First-principles data

Compound  Case  Theory  Remark  Fermi contact term for ⁶⁹Ga [MHz]  ⁶⁹Ga anisotropic hyperfine parameter b (A∥ = a + 2b) [MHz]
gallium nitride  substitutional Cd on the Ga site next to substitutional Cd on the Ga site, charge -1, spin 1/2, about Cs symmetry, nucleus: Ga with 4 N at 1.90 to 1.96 Å, 3.09 Å from the atom with the most spin  r2SCAN on HSE06 geometries  the isotropic part lacks core polarization; in a test radical the isotropic part was over 25% off the all-electron value  -17.3  -0.40